Simulation summary

optB88-vdW//rev-vdW-DF2 gives CCCHCHCO(a) → CHCHCC(a) + CO(a) on the iridium (100) surface (remark: not checked against measurements) a reaction energy (each species adsorbed separately) of -0.87 eV.